compound & symmetry & system & method & remark & result \\
\hline
t-ZrO$_{2}$ (001) slab in vacuum (P42/nmc, 6 cation layers) & - & indices based on a 3.6 × 3.6 × 5.2 Å unit cell, -3% in-plane biaxial strain, no adsorbates & r2SCAN+rVV10 & not checked against measurements & γ$_{surf}$ (mean of both faces, relative to the equally strained crystal) 1.58 J/m²; energy with respect to strain-free monoclinic bulk (P21/c) 576.5 meV per cation; energy of the equally strained parent crystal relative to the unstrained bulk monoclinic (P21/c) phase 177.3 meV per cation; vacuum-level difference ΔE$_{vac}$ between the two sides (absolute value) 0.00 eV \\
adsorbate-free Co(0001) & - & surface Co atom (bonded to H and 9 Co; level with the adsorbate-free surface's top heavy atom; one of 4 alike) beside reacted H2S (split into S (on Co) and 2 × H (on Co)), adsorbed at an areal density of 1.19/nm² & RPBE ΔSCF on r2SCAN+rVV10 geometries & its calibration, in a metal, may not carry over; other products may be lower; about the mean of a spin-split line & Co 2p3/2 binding energy (referenced to the Fermi level, calibrated to one measured line) 778.17 eV \\
the aqueous cleavage of the Si-Ge bond of SiH2(GeH3)-GeH3 (a cluster model of SiGe) by NH2O⁻ & - & 3 further explicit waters, etchant at 1 mol/L, associative path & ωB97M-V/SMD//B3LYP-D4 & this method missed its lab check; no saddle was found, so a constrained structure stands in for it & electronic energy of the first transition state (Si-O bond formation) relative to the separated reactants -22.1 kJ/mol \\
Ga vacancy near the interface of Al2O3 on GaN(0001) & - & 4.2 Å deep in GaN from interface 2, the N-polar (000$\bar{1}$) face of GaN in contact with Al$_{2}$O$_{3}$, 4-fold N coordinated & DFT-r2SCAN & one site in one model; the defect moves or rebonds away from this site; includes a wider rearrangement of the stack; not converged with the cell's size; a broken-symmetry spin state; the same calculation in HSE06 missed its lab check & effective U for charge state +2 -0.50 eV; effective U for charge state +1 -0.11 eV \\
cleavage of the BCl(O$_{2}$CH)–Cl bond in gas-phase BCl$_{2}$(O$_{2}$CH) & - & - & CCSD(T)//ωB97X-D3(BJ) & not checked against measurements & BDE(0 K) 4.37 eV \\
wurtzite GaN doped with 25% Sc on the cation sites & - & -3% biaxially strained (0001) film, disorder represented by a single Ga$_{36}$Sc$_{12}$N$_{48}$ SQS, concerted polarization flip through the flat-layered hexagonal structure & DFT-r2SCAN & - & half the switched polarization along c 135.0 μC/cm² \\
tetragonal SrTiO$_{3}$ & I4/mcm & vacancy on the strontium sublattice paired with hydrogen in an interstitial position, charge 0, spin 1/2, about C1 symmetry, nucleus: Sr with 12 O at 2.56 to 2.93 Å, 2.93 Å from the atom with the most spin & DFT-HSE06 & this charge is never the stable one; some of the distortion may be the host's own; the isotropic part lacks core polarization & smallest-magnitude principal value of the ⁸⁷Sr hyperfine tensor 3.46 MHz; strontium-87 hyperfine tensor eigenvalue with the middle absolute value 3.97 MHz; ⁸⁷Sr principal hyperfine coupling constant of largest magnitude 4.10 MHz \\
antipolar orthorhombic (Pbca) HfO2 with La on 3.12% of the cation sites, Al on 3.12% of the cation sites and compensating vacancies on 1.56% of the O sites & - & stress-free, one quasi-random Hf30LaAlO63 cell & r2SCAN+rVV10 & not checked against measurements & shortest edge length of the pseudo-cubic unit cell 4.991 Å; second-longest pseudocubic lattice parameter 5.056 Å; largest of the three pseudocubic cell lengths 5.215 Å \\
wurtzite Ga$_{0.75}$Sc$_{0.25}$N doped with 16.7% In on the cation sites & - & zero stress, single Ga$_{28}$Sc$_{12}$In$_{8}$N$_{48}$ SQS, homogeneous polarization switching via the nonpolar h-BN-like phase & DFT (LDA) & the same calculation in r2SCAN+rVV10 missed its lab check; real films switch at far lower fields & intrinsic switching field from the maximum slope of the energy path, forward 21.7 MV/cm; ideal coercive field from the steepest point of the switching energy profile, backward 22.3 MV/cm \\
amorphous 5:1:6 indium-gallium-zinc oxide & - & In atom (bonded to 5 O; 3.65 Å from the defect) at an O vacancy (charge 0; the missing O was bonded to 1 In, 1 Ga and 2 Zn; nearest metals Ga at 1.7 Å, In at 1.8 Å, Zn at 1.9 Å, Zn at 2.8 Å and Zn at 2.9 Å) & DFT-r2SCAN & not checked against measurements; a learned potential made the glass; with the core hole its sign may differ & In 1s binding energy shift in the initial-state approximation, relative to the In mean in the pristine film 0.04 eV; initial-state In 1s core-level binding energy shift relative to the same atom in the defect-free structure 0.07 eV \\
wurtzite CoO(0001) with 5.7 bridging OH per nm² (a model of cobalt's native oxide) & - & tricarbonyl(2,3-dimethylbutadiene)ruthenium adsorbed, 1.40 nm² cell & transition-state theory on HSE06-D3(BJ)//r2SCAN+rVV10 & not checked against measurements & activation energy for molecular desorption from the Arrhenius equation at 250 °C 0.68 eV; log10 of the rate coefficient for molecular desorption in s⁻¹ at 150 °C 9.7; log10 of the rate coefficient for molecular desorption in s⁻¹ at 250 °C 11.3; log10 of the rate coefficient for molecular desorption in s⁻¹ at 350 °C 12.3; log10 of the rate coefficient for molecular desorption in s⁻¹ at 450 °C 13.1 \\
clean molybdenum (110) versus OH-terminated amorphous HfO$_{2}$ (6.7 OH/nm²) & - & initial uptake of MoF6 with no inhibitor, at 10 Pa precursor & transition-state theory on r2SCAN+rVV10 (no better than guessing on published processes) & this method missed its lab check on sticking probabilities; first steps on ideal surfaces, not a film's selectivity; one patch of a glass that a learned potential made; this approach missed its lab check on selectivity; uptake on HfO2 may be too high; uptake on Mo(110) may be too high & log10 uptake rate on Mo(110) minus log10 uptake rate on HfO$_{2}$ at 250 °C 0.0; log10 uptake rate on Mo(110) minus log10 uptake rate on HfO$_{2}$ at 400 °C 0.0; log10 uptake rate on Mo(110) minus log10 uptake rate on HfO$_{2}$ at 550 °C 0.0 \\
tantalum- and nitrogen-doped TiO$_{2}$ anatase (1 Ta in place of titanium and 1 N in place of oxygen in 8 formula units) & - & most favorable arrangement found, no external stress & HSE06 on r2SCAN+rVV10 geometries & the same calculation in r2SCAN+rVV10 missed its lab check; these methods wrongly put other TiO2 phases below rutile & E − E$_{rutile}$ -100.6 meV per formula unit \\
amorphous SiO$_{2}$ network & - & one H2 molecule, single-cell bottleneck in a ring containing 9 silicon and 9 oxygen atoms, center-to-nearest-atom distance 2.6 Å in the pristine glass, closest approach 2.39 Å between H and O & r2SCAN+rVV10 & a learned potential made the glass; one of the path's saddles is unconfirmed, so the barrier may be too low & hopping distance for the barrier crossing 3.9 Å; Δr$_{max}$ of the glass atoms (initial to final state of the jump) 0.0 Å; E$_{m}$ of that single hop from its higher-energy site (coarser settings) 0.06 eV; single-jump E$_{a}$ from the more stable side (coarser settings) 0.11 eV \\
gaseous Pt(CO) & - & name: carbonylplatinum & PBE0-D3(BJ)//ωB97X-D3(BJ) & - & adiabatic IE 9.17 eV \\
rock-salt MgO & - & phosphorus on the oxygen site, total magnetic moment 0 μB for q = +3 and 1 μB for q = +2 & DFT-r2SCAN & it has rearranged away from the named sites; a lower electronic state was found; one charge is never the lowest (negative U); such values missed their lab check & reorganization energy in charge state +3, from the optimized geometry of charge state +2 2.42 eV; reorganization energy in charge state +2, from the optimized geometry of charge state +3 3.03 eV \\
amorphous 10:1:1 indium-gallium-zinc oxide & - & O atom (bonded to 3 In; 3.80 Å from the defect) at an O vacancy (charge 0; the missing O was bonded to 4 In; nearest metals In at 1.9 Å, In at 2.1 Å, In at 2.3 Å, In at 2.3 Å and In at 3.4 Å) & DFT-r2SCAN & such values missed their lab check; a learned potential made the glass & ¹⁷O quadrupolar coupling constant C_Q 3.96 MHz; asymmetry parameter of the nuclear quadrupole interaction 0.22 \\
α-GaN & - & silicon on the gallium site paired with hydrogen in an interstitial position, charge 0, atom: N with 1 Si at 1.82 Å and 3 Ga at 1.95 to 2.02 Å, 1.8 Å from the defect & PBEsol ΔSCF on r2SCAN geometries & such values missed their lab check & change in nitrogen 1s binding energy from its perfect-crystal value 0.06 eV \\
H-passivated 4H-SiC(000$\bar{1}$) surface with bilayer steps & - & reaction Cl(g) + H* → HCl(g) (abstraction by a radical) at a surface Si atom at a step's edge, slab model with a 2.62 nm² lateral cell & ωB97M-V//r2SCAN+rVV10 & not checked against measurements; a carrier lies partly on the slab's underside; the surface has already gained unpaired spins & precursor-state adsorption energy before reaction (negative = bound) -0.86 eV \\
surface reaction N$_{2}$H$_{4}$(ads) + Cl(ads) → NH$_{2}$NH(ads) + HCl(ads) on Mo/N-terminated β-Mo$_{2}$N(001) & - & - & RPBE//rev-vdW-DF2 & a lower minimum lies just before the saddle; no saddle, and the path may rise further & energy barrier of the proposed pathway from the isolated adsorbed reactants 1.38 eV \\
O_Se–V_Se complex with both defects in the same Se plane of free-standing monolayer 2H-MoSe$_{2}$ & - & - & dielectric-dependent range-separated hybrid r2SCAN & a charge is only barely stable; such values missed their lab check & (0/1+) charge transition level above the VBM 0.09 eV; (0/1+) charge transition level below the CBM 2.35 eV; (+1/0) charge transition level relative to the vacuum level -5.90 eV \\
the reaction HCHO* → CH2* + O* on Ir(211) & - & - & r2SCAN+rVV10//rev-vdW-DF2 & not checked against measurements & reaction energy at infinite separation of the adsorbed species -0.74 eV \\
rutile SnO2 & P42/mnm & C on O's site, charge -1, spin 1/2, about C2v symmetry, nucleus: Sn with 6 O at 2.03 to 2.07 Å, 4.85 Å from the atom with the most spin, mean of 4 alike & DFT-HSE06 & - & spin density integrated over the atom's Voronoi cell 0.001 electrons; N$_{p}$↑ − N$_{p}$↓ in the atom's PAW sphere 0.001 electrons \\
single P atom adsorbed on Ni(111) & - & - & transition-state theory on RPBE & the same calculation in r2SCAN+rVV10 missed its lab check on barriers & site-to-site jump frequency per path along the easiest direction at 25 °C 1.1e+10 s⁻¹; site-to-site jump frequency per path along the easiest direction at 100 °C 3.6e+10 s⁻¹; site-to-site jump frequency per path along the easiest direction at 250 °C 1.4e+11 s⁻¹ \\
wurtzite ZnO & P63mc & P on O's site, charge 0, spin 1/2, about C1 symmetry, nucleus: O with 4 Zn at 1.97 to 1.98 Å, 3.22 Å from the atom with the most spin & r2SCAN on HSE06 geometries & in a test radical the isotropic part was over 25% off the all-electron value & ¹⁷O Fermi contact term -25.3 MHz; axial component of the ¹⁷O hyperfine tensor, (A∥ − A$_{iso}$)/2 -10.6 MHz \\
diamond cubic Si & Fd-3m & N on Si's site next to a vacancy of Si, charge 0, Cs symmetry, local vibrational mode: the highest of 2 & PBEsol at r2SCAN's lattice & - & harmonic mode frequency ω (64-site supercell, Brillouin zone sampled at one point) 667 cm⁻¹ \\
dissociative ionization of gaseous MoHF$_{5}$ into MoF$_{5}$ + H⁺ + 2 e⁻ by electron impact & - & - & B2GP-PLYP-D3(BJ)//ωB97X-D3(BJ) & not checked against measurements & thermochemical threshold at 0 K 14.66 eV \\
polar Pca2₁ phase of Hf$_{0.5}$Zr$_{0.5}$O$_{2}$ with 3.12 cat.% Ca and compensating vacancies on 1.56% of O sites & - & (001) film, equibiaxial strain -1%, one SQS realization, cell contents Zr$_{16}$Hf$_{15}$CaO$_{63}$ & DFT-r2SCAN & not checked against measurements & unit-cell parameter a 5.216 Å; cell parameter b 5.005 Å; unit-cell dimension along the c axis 5.131 Å \\
the reaction AlBrI2* → AlBrI* + I* on Al-terminated Al3Ti(110) & - & - & rev-vdW-DF2 & this method puts whole depositions too far uphill & reaction energy at infinite separation of the adsorbed species -0.01 eV \\
isolated system of one neutral rhenium atom and one neutral mercury atom & - & lowest-lying state found, measured from the free-atom dissociation limit & scalar-relativistic MP2 & not checked against measurements & V(r = 0.45 Å) 7881.1 eV; V(r = 0.5 Å) 5492.7 eV; V(r = 1 Å) 336.5 eV; V(r = 1.1 Å) 212.8 eV \\
single N-for-O substitution in a low-density model of amorphous InGaZnO$_{4}$ at 4.75 g/cm³ & - & original O-site coordination: 1 Zn + 2 In at 2.06, 2.07 and 2.09 Å, respectively & DFT-r2SCAN & a learned potential made the glass; not checked against measurements, and a related check on crystals missed; the RPA puts such levels lower in energy; one site in one model & (1-/1+) charge transition level below the CBM 0.71 eV \\
polar dissociation of an isolated SiFCl$_{3}$ molecule to SiFCl$_{2}$⁺ and Cl⁻ by electron impact & - & - & ωB97M-V//ωB97X-D3(BJ) & not checked against measurements & thermochemical threshold at 0 K 9.33 eV \\